Computed values

| crystal | symmetry | method | remark | result |
|---|---|---|---|---|
| LuAuTe2 | R-3m, no. 166 | DFT (PBEsol) | - | hole mass (harmonic mean over directions) 0.260 m_e; shear modulus (Hill average) 7.26 GPa; Young's modulus (Hill average) 20.54 GPa; elastic constant C11 40.69 GPa; elastic constant C12 21.85 GPa |
| NaLiRaSnSe4 | I-4, no. 82 | mBEEF | - | hole mass (harmonic mean over directions) 1.361 m_e; energy of mixing from Li2RaSnSe4 and Na2RaSnSe4 in the I-42m structure -8.668 meV/atom |
| Ca3HgF8 | Pm-3m | mBJ | - | hole mass (harmonic mean over directions) 2.916 m_e |
| K6Au2IBr3 | C2, no. 5 | DFT (r2SCAN) | - | hole mass (harmonic mean over directions) 3.259 m_e |
| Mg3ZnS2Te2 | C2 | DFT (PBEsol) | - | hole mass (harmonic mean over directions) 0.551 m_e; shear modulus (Hill average) 16.70 GPa; Young's modulus (Hill average) 45.01 GPa; highest zone-centre vibration of the computed cell 334.4 cm⁻¹; energy of mixing from Mg2STe and Zn2STe in the I-42d structure 8.658 meV/atom; Poisson's ratio (Hill average) 0.348 |
| Cs2ZnGeTe4 | I-42m, no. 121 | r2SCAN+SOC | - | hole mass (harmonic mean over directions) 0.480 m_e |
| KH2I | Pmmn, no. 59 | BEEF-vdW | doubtful: it relaxed to a cell whose proportions differ from the given one's by over 8% | hole mass (harmonic mean over directions) 1.730 m_e |
| In2Al5Sb4As3 | R3m | DFT (LDA) | - | hole mass (harmonic mean over directions) 0.131 m_e |